| Formula | Method | Remark | Result |
|---|---|---|---|
| 2D heterostructure LaOI/PbFI | r²SCAN+rVV10 with HSE06 band edges | this method failed a lab check: barrier for holes | valence band offset of PbFI with respect to LaOI 0.0193 eV |
| YP (100) covered by MgB₂ (101̄1), coincidence cell 2 | r²SCAN+rVV10 | - | W_sep 1.51 J m⁻²; shortest film–substrate distance 2.03 angstrom; Φ(MgB₂) − Φ(YP) -0.407 eV |